First-principles data

| compound | space group | system | method | remark | result | experiment |
|---|---|---|---|---|---|---|
| monoclinic HfO2 | P21/c | (010) surface, 5.2 Å film | revPBE | - | CBM depth below vacuum 1.26 eV | HfO2 (phase not stated): electron affinity = 2.5 eV |
| Cr₅P₄I₄ | P3m1 | Br dopant on an I site (Br_{I}) (3-fold site), 1/8 substitution | MACE-MPA-0 (machine-learned potential) | - | substitution energy E_sub -0.70 eV | - |
| NbB₂ | Cmmm | - | r²SCAN | - | DOS near E_F (about ±0.4 eV) 0.303 states/eV per atom | - |
| CdZnSe₂(112̄0) slab | P3m1 | film thickness 6.2 Å | PBEsol | - | CBM depth below vacuum 3.92 eV | - |
| ZnTe | F-43m | (110) surface, 10.9 Å film | HSE06@PBE | - | calculated band-gap energy 2.40 eV | bulk ZnTe (cubic, F-43m): band gap = 2.26 eV (300 K) |
| YScInN₃ | P2₁/m | O dopant on a N site (O_{N}) (next to 3 In, 1 Sc and 2 Y), 1/12 substitution | PBE | - | calculated largest gap near E_F 1.048 eV; calculated energy gap between occupied and unoccupied states 0.000 eV | - |
| CoCu | C2/m | (100) surface, 4.1 Å film | PBE | - | γ_surf 1.57 J/m^2 | - |
| Ga₂SeS | R3m | ultrathin sheet, layer count 1 | HSE06@PBE | doubtful | E_vac − E_VBM 6.39 eV | - |
| Zn2Te3O8 | C2/c | (001) surface, 11.5 Å film | HSE06@PBE | - | calculated direct gap E_g,dir 4.873 eV | - |
| A15 Ta₃Sn | - | neutral Ta-site vacancy (V_{Ta}), Sn-rich limit, 32-atom supercell | PBE | doubtful: it includes the strain energy of another functional's geometry | formation energy 1.72 eV | - |
| Cd2HgS2Te | P3m1 | (11-20) surface, 8.6 Å film | r²SCAN | - | calculated direct gap E_g,dir 1.495 eV | - |
| CoAgCuPd | P3m1 | - | PBE | doubtful: it includes the strain energy of another functional's geometry | formation enthalpy 0.31 eV atom⁻¹ | - |
| hexagonal close-packed Al | - | substitutional In atom (In_{Al}), 1/48 substitution | r²SCAN | doubtful | DOS near E_F (about ±0.4 eV) 0.345 states/eV per atom | - |
| MoN | P6₃/mmc | - | PBEsol | - | DOS near E_F (about ±0.4 eV) 0.446 states/eV per atom | - |
| Ba₂ZrTiO₆ | Fm3̄m | neutral Ba-site vacancy (V_{Ba}), supercell of 40 atoms | r²SCAN | - | mean outward displacement of first-shell atoms from the defect site 0.072 angstrom; maximum host-atom displacement 0.074 angstrom | - |
| Si7Ge | P-43m | - | Tersoff (force field) | - | VRH shear modulus G 53.00 GPa; polycrystalline Young's modulus (Hill) 134.0 GPa; alloy formation energy referenced to the Fd3̄m phases of germanium and silicon 3.062 meV per atom; Poisson's ratio (Voigt–Reuss–Hill average) 0.264; estimated Vickers hardness (empirical correlation) 8.002 GPa; longitudinal wave speed c_L in a polycrystal 7.760 km s⁻¹ | - |
| Cd₃HgTe₄(010) slab | Cm | film thickness 6.9 Å | LDA | doubtful: it includes the strain energy of another functional's geometry | γ_surf 0.35 J/m^2 | - |
| Ge₄SSeTe₂ | Pm | ultrathin sheet, layer count 1 | r²SCAN | - | hole effective mass (harmonic mean over directions) 0.143 mₑ | - |
| In₃Ga₃AsP₅ | Cm | - | PBE | doubtful: it includes the strain energy of another functional's geometry | formation enthalpy -0.28 eV atom⁻¹ | - |
| O1-CoO2 | P-3m1 | sheet, 4 layers | r²SCAN+D3(BJ) | - | average distance from each atom to its closest neighbor 1.857 angstrom; thickness between the outermost atoms 14.80 angstrom; mean layer spacing 4.311 angstrom | - |
| Bi₃SbTe₆ | - | ultrathin sheet | PBE | - | cell parameter a 4.388 angstrom; b-axis length 7.607 angstrom; thickness between the outermost atoms 7.552 angstrom | - |
| Mn₂HfTiO₆ | R3 | Bi dopant on a Hf site (Bi_{Hf}), 1/4 substitution | PBEsol | - | total spin magnetic moment of the cell 1 Bohr magnetons; largest on-site spin moment 4.471 Bohr magnetons | - |
| InS | P6₃/mmc | ultrathin sheet, 3-layer stack | LDA | - | CBM effective mass 0.19 mₑ | - |
| AuInSe₂ | R3m | ultrathin sheet, layer count 1 | PBE+D3 | doubtful | work function φ 4.27 eV | - |
| rock-salt TiC | Fm-3m | - | WC | - | DOS near E_F (about ±0.4 eV) 0.161 states/eV per atom | - |
| SnS₂ | I4₁/amd | P dopant on a S site (P_{S}), 1/16 substitution | PBE | - | total spin magnetic moment of the cell 1 Bohr magnetons; largest on-site spin moment 0.217 Bohr magnetons | - |
| ZrRuO4 | Cmmm | Bi substituting for Ru, 1 in 4 | PET-OMat-S (machine-learned potential) | - | substitution energy E_sub -0.32 eV | - |
| HgSb4 | P21/c | (001) surface, 9.5 Å film | PBE | - | work function φ 4.46 eV | - |
| cubic AlN | F4̄3m | - | PBEsol | - | K_0 202 GPa | AlN (hexagonal, P63mc): bulk modulus = 207.9 GPa |
| C15 CaPt2 | Fd-3m | In substituting for Pt, 1 in 16 | r²SCAN | - | cell parameter a 7.701 angstrom; ⟨d⟩ from the doped site to its 6 NNs 2.711 angstrom; per-atom volume change ΔV/V_0 1.670 % | - |
| Li₂TaNbO₆ | R3 | Hf dopant on a Nb site (Hf_{Nb}), 1/4 substitution | PBE | doubtful | total spin magnetic moment of the cell 0.998 Bohr magnetons | - |
| NbMo₂(100) slab | Fmmm | film thickness 6.3 Å | r²SCAN | doubtful: it includes the strain energy of another functional's geometry | γ_surf 3.39 J/m^2 | - |